We ran PET-OMAD-S (machine-learned potential) on a neutral Si-on-Ge antisite (site 6 of 8) in SnSi3Ge4 (P1) (32-atom cell, from the pure elements) and found that its formation enthalpy is 0.04 eV.
We ran PBEsol on the (11-20) surface plane of ScZnInO4 (R3m) (thickness t = 3.4 Å) and found that its E_vac − E_CBM is 3.56 eV.
We ran LDA on the (010) surface plane of mohite (dicopper tin trisulfide) (thickness t = 11.3 Å) and found that its average distance from each atom to its closest neighbor is 2.251 Å, its z_max − z_min of the slab's atomic positions is 9.693 Å and its minimum interatomic distance is 2.165 Å.
When the (100) surface plane of rutile ruthenium(IV) oxide (thickness t = 6.7 Å) is calculated with PBEsol, the electron work function is 5.66 eV. Experimentally, RuO2 (P42/mnm) has a work function of 4.95 eV (uniformly oxidised above 600 C).